According to rev-vdW-DF2, an ordered monolayer of the alcohol C4H10O (R-OH → RO* + ½ H2, R = butyl) on (110) face of bare tungsten (surface density 3.54 molecules per nm², 1 in each cell) (remark: this kind of calculation missed its lab check; such changes were mostly too negative) has a work function shift ΔΦ on coating of -2.00 eV.

According to optB88-vdW on rev-vdW-DF2 geometries, an ordered monolayer of the phosphonic acid C8H19O3P (R-PO(OH)2 → RPO3* + H2, R = octyl) on (111) face of bare copper (surface density 5.21 molecules per nm², 2 in each cell) (remark: this kind of calculation missed its lab check; such changes were mostly too negative; noisy by about 0.05 eV; includes a rearrangement of the surface) has a work function shift ΔΦ on coating of -0.50 eV.

At the BEEF-vdW on rev-vdW-DF2 geometries level, an ordered monolayer of the thiol C7H8S (R-SH → RS* + H*, R = benzyl, H* on a surface anion) on unmodified Cu$_{2}$O (111) surface (surface density 3.23 molecules per nm², 1 in each cell) (remark: this kind of calculation missed its lab check; such changes were mostly too negative; a non-stoichiometric surface may be more stable; includes a rearrangement of the surface) shows a change in work function after coating, taken as the vacuum-level step with band bending neglected of -1.14 eV.

According to BEEF-vdW on rev-vdW-DF2 geometries, an ordered monolayer of the amine C12H27N (R-NH2 → RNH2*, R = dodecyl) on bare (0001) surface of α-Al$_{2}$O$_{3}$ (surface density 3.41 molecules per nm², 2 in each cell) (remark: this kind of calculation missed its lab check; such changes were mostly too negative) has a change in work function after coating, taken as the vacuum-level step with band bending neglected of -2.35 eV.

At the r²SCAN+rVV10 on rev-vdW-DF2 geometries level, an ordered monolayer of the amine C6H7N (R-NH2 → RNH2*, R = phenyl) on bare (101)-oriented anatase TiO$_{2}$ substrate (surface density 5.17 molecules per nm², 2 in each cell) (remark: this kind of calculation missed its lab check; such changes were mostly too negative) shows a change in work function after coating, taken as the vacuum-level step with band bending neglected of -2.37 eV.

According to r²SCAN+rVV10 on rev-vdW-DF2 geometries, an ordered monolayer of the carboxylic acid C11H5F17O2 (R-COOH → RCOO* + ½ H2, R = 1H,1H,2H,2H-perfluorodecyl) on (110) face of bare molybdenum (surface density 3.58 molecules per nm², 1 in each cell) (remark: this kind of calculation missed its lab check; such changes were mostly too negative; a carboxylate has bent over, and binds through its carbon too) has a work function shift ΔΦ on coating of 0.70 eV.

According to r²SCAN+rVV10 on rev-vdW-DF2 geometries, an ordered monolayer of the phosphonic acid C11H25O4P (R-PO(OH)2 → RPO3H* + H*, R = 11-hydroxyundecyl, H* on a surface anion) on bare monoclinic HfO2(-111) (2.29 molecules per nm², 1 per cell) (remark: this kind of calculation missed its lab check; such changes were mostly too negative; protons moved, so the layer isn't quite the equation's product) has a change in work function after coating, taken as the vacuum-level step with band bending neglected of -1.30 eV.